DFT results

At the r2SCAN+rVV10 level, Ge1 Mg4 Pt4 Sb3 (space group P-43m, cubic) shows a magnetic moment of 0.00 μB/atom.